Ta3Co4Ge4 (Immm) was studied in r2SCAN, where its density equals 11.83 g/cm³, its average nearest-neighbour interatomic distance equals 2.409 angstrom, its length of lattice vector a equals 3.750 angstrom, its unit-cell edge length b equals 6.462 angstrom, its unit cell dimension c equals 12.39 angstrom and its mean first-shell distance ⟨R⟩ for the Ta site equals 2.739 angstrom.